Compound, Symmetry, Case, Method, Remark, Theoretical E_gap [eV]
triclinic HgPF₆Br, "P1, No. 1", -, HSE06+D3, -, 3.25
wurtsalt ZnZrN₂(112̄0) surface, -, 9.8 Å thick layer, HISS, -, 3.74
tetragonal FeZn₂, "I4/mmm, No. 139", -, DFT (r2SCAN), -, 0.00
rhombohedral Ti₂ZrS₃Se₃, "R3, No. 146", -, DFT-LDA, -, 0.00
tetragonal TaPd₅Al₄(101) surface, "P4/mmm, No. 123", 8.7 Å thick layer, HSE12s, -, 0.00
tetragonal CdZn₄SSe₄(100) surface, "I4̄m2, No. 119", 6.0 Å thick layer, DFT (PBEsol), -, 1.65
Sr2ZnPAs, Cmc21, "(100) surface, 4.2 Å film", GAM, -, 0.20
tetragonal NiBiO₄, "I4₁md, No. 109", -, hybrid DFT (HSE06), doubtful, 0.96
YFe4Ge2, -, "(100) film, about 7 Å thick, with Pb for the outermost Ge", hybrid DFT (HSE06), -, 0.00
Fr2NaLi3P2, Pm, -, r²SCANh, -, 1.28
W3Mo2S7Se3, Cm, "sheet, 1 layer", HISS+SOC, -, 1.94
orthorhombic RbNa₂AuO₂(001) surface, "Pnnm, No. 58", 10.1 Å thick layer, r²SCAN+SOC, -, 1.21
Sc4FeGa, C2/c, "(110) surface, 12.5 Å film", mBEEF, -, 0.00
orthorhombic Pt₂Cu(001) surface, "Pnma, No. 62", 16.2 Å thick layer, DFT (PBEsol), -, 0.00
tetragonal Mg₂CdZnSe₄(100) surface, "I4̄2m, No. 121", 14.8 Å thick layer, DFT (r2SCAN), -, 0.88
tetragonal Ta₂NbW₅, "I4/mmm, No. 139", -, DFT (PBEsol), -, 0.00